When Si2GeO6 (C222) is calculated with GGA-PBEsol (remark: doubtful: the cell and its end members may not have kept one structure), the excess enthalpy over a mechanical mixture of P6222 SiO2 and P6222 GeO2 is 3.100 meV/atom.